Simulation summary

Task: estimate the HISS result for a single arsenic vacancy near the interface of fully strained Al0.25Ga0.75As on (001)-oriented GaAs (6.4 Å deep in GaAs, measured from interface 1, 4-fold coordinated by Ga) (remark: one site in one model; the same calculation in HSE06 missed its lab check).
Answer: transition level above valence band of GaAs (+3/+1) 0.17 eV and transition level above valence band of GaAs (+1/-1) 0.96 eV

Q: What does TASK give for a Ga-site vacancy close to the HfO2/GaAs(110) interface (distance 7.1 Å into GaAs from interface 2, (110) lower face of GaAs meeting HfO2, site coordinated by 4 As) (remark: one site in one model; the defect moves or rebonds away from this site; the same calculation in HSE06 missed its lab check)?
A: The transition level above valence band of GaAs (+1/-2) is 0.25 eV.

Task: estimate the r²SCAN result for a near-interfacial O vacancy in the Al2O3/GaAs(001) heterostructure (Ga-terminated substrate) (0.1 Å into the amorphous Al2O3 from interface 2, the lower cation-terminated (001) face of GaAs against Al2O3, at a site bonded to 1 Al + 2 Ga) (remark: one site in one model; one charge is only metastable; the same calculation in HSE06 missed its lab check).
Answer: transition level above valence band of GaAs (+1/0) -0.42 eV